| crystal | system | method | magnetization integrated over the atomic spheres of the F at 6.47 fs [Bohr magnetons] | magnetization integrated over the atomic spheres of the F at 13.98 fs [Bohr magnetons] | magnetization integrated over the atomic spheres of the F at 22.8 fs [Bohr magnetons] | magnetization integrated over the atomic spheres of the F at 33.3 fs [Bohr magnetons] | magnetization integrated over the atomic spheres of the F at 45.3 fs [Bohr magnetons] | magnetization integrated over the atomic spheres of the F at 60.3 fs [Bohr magnetons] |
|---|---|---|---|---|---|---|---|---|
| dimerized Si(100) (2×1) precovered with one H per dimer atom and loaded with an additional 0.8 HF per nm² | recoil ejection of F from the surface, kick along the outward normal to the F atom, which has 1 F-Si bond to the surface and is outermost, 1.18 nm² cell at 0 K, one trajectory after a recoil of 7.33 eV | r2SCAN molecular dynamics | 0.00 | 0.00 | 0.00 | 0.39 | 0.47 | 0.50 |